Computed values

Within DFT (r2SCAN), a neutral N vacancy defect (Vac_{N}) (next to 6 Hf) in ordered Hf1.5Zr0.5CN (Pmm2, orthorhombic) (supercell of 32 atoms) is found to have a density of states within about 0.4 eV of the Fermi energy of 0.218 states/eV per atom.

The (100) facet of manganese cobalt silicide (MnCoSi) (Pnma, orthorhombic) (thickness t = 11.2 Å) was studied in DFT (LDA), where its total magnetic moment per atom equals 1.13 μB/atom.

barium calcium platinum oxide (BaCaPt3O8) (R3m, rhombohedral) was studied in DFT (LDA), where its cell volume per atom equals 13.9 Å³ per atom.

Cs2Zn2B2AsP3O16 (P1, triclinic) was studied in DFT (LDA), where its heat of formation equals -2.42 eV/atom.

intermetallic Fe4Co (C2/m, monoclinic) was studied in MEAM (force field), where its cell volume per atom equals 11.6 Å³ per atom.

ordered Al0.5In0.5P0.25As0.5Sb0.25 (Pmm2, orthorhombic) was studied in PBE+D3(BJ), where its cell volume per atom equals 26.3 Å³ per atom.

LaLuAl2O6 (R3) was studied in DFT (PBE), where its total (electronic + ionic) dielectric constant equals 20.9.

The (11-20) facet of ordered In0.5Al0.5P0.5As0.5 (R3m, rhombohedral) (thickness t = 8.2 Å) was studied in DFT (PBE), where its average nearest-neighbor distance equals 2.451 Å, its vertical distance between the film's topmost and bottommost nuclei equals 7.165 Å and its shortest interatomic distance equals 2.365 Å.

The (110) facet of copper aluminium ditelluride (I-42d, tetragonal) (thickness t = 6.4 Å) was studied in DFT (PBE), where its E_vac − E_VBM equals 4.88 eV.

intermetallic Hf4AuZn (C2/m, monoclinic) was studied in DFT (PBEsol), where its shortest interatomic distance equals 2.900 Å.

Within SevenNet-0 (machine-learned potential), ordered W0.5Mo0.5Ge0.5Si1.5 (Cm, monoclinic) is found to have a heat of formation of -0.40 eV/atom.

Within DFT (r2SCAN), the (11-20) facet of molybdenum mononitride (P6_3/mmc, hexagonal) (thickness t = 5.7 Å) is found to have an E_surf of 2.46 J/m^2.

Within hybrid DFT (HSE06), SnF4 (I4/mmm) is found to have a theoretical width of the largest electronic gap close to EF of 5.663 eV and a theoretical energy of the lowest unoccupied state relative to the highest occupied state of 5.663 eV.

Within WC, grossite (monocalcium dialuminate) is found to have a theoretical E_gap of 3.89 eV.

hafnium vanadium boride (HfVB4) (Immm, orthorhombic) was studied in MS2, where its density of states within about 0.4 eV of the Fermi energy equals 0.346 states/eV per atom.

Within DFT (LDA), In substituting for Mg in MgNi2Ga (Fm-3m) (1 in 8) is found to have a density of states within about 0.4 eV of the Fermi energy of 0.573 states/eV per atom.

A neutral Cl vacancy defect (Vac_{Cl}) (next to 6 K) in ordered Cs0.25K0.75Cl (Pm-3m, cubic) (supercell of 32 atoms) was studied in DFT (r2SCAN), where its total magnetization of the cell equals 1 μ_B and its maximum local spin moment equals 0.009 μ_B.

The (100) facet of WGeSi (Cmmm, orthorhombic) (thickness t = 4.7 Å) was studied in vdW-DF2, where its work function φ equals 4.82 eV.

PtCuAl4 (I422) was studied in DFT (PBE), where its density of states within about 0.4 eV of the Fermi energy equals 0.364 states/eV per atom.

intermetallic Ag2Ga (P-62m, hexagonal) was studied in DFT (PBE), where its a equals 7.805 Å, its cell parameter along the c axis equals 2.948 Å, its density ρ equals 9.142 g/cm³, its average nearest-neighbor distance equals 2.762 Å and its shortest interatomic distance equals 2.719 Å.

Within DFT (PBEsol), the (11-20) surface of rhombohedral GeSe (R3m) (3.9 Å film) is found to have an E_surf of 0.28 J/m^2.

Within DFT (PBEsol), intermetallic CrCo (P4/mmm, tetragonal) is found to have a density of states within about 0.2 eV of the Fermi energy of 0.800 states/eV per atom and an average band velocity magnitude at EF of 4.013 10⁵ m/s.

Within HSE03, the (100) facet of ordered Ta0.5Nb0.5P (Imm2, orthorhombic) (thickness t = 8.3 Å) is found to have a theoretical E_gap of 0.00 eV.

Cu3AgIn4S8 (C2) was studied in SevenNet-0+D3(BJ) (machine-learned potential), where its bulk modulus B0 equals 62 GPa.